Ba3FeRu2O9 (P6_3mc) by r²SCAN+U → largest sphere-integrated spin magnetisation 3.84 μB, splitting between spin-up and spin-down bands averaged over the top 1 eV of filled states 0.001 eV, splitting between spin-up and spin-down bands averaged over the bottom 1 eV of empty states 0.002 eV, maximal spin polarization P of the charge current 0.0 %, energy change from the most favourable altermagnetic order to the most favourable competing order 12 meV per magnetic atom
MnNbOF5·4H2O (P2_1) by r²SCAN+U+rVV10 → largest sphere-integrated spin magnetisation 4.22 μB, energy change from the most favourable altermagnetic order to the most favourable competing order -1.1 meV per magnetic atom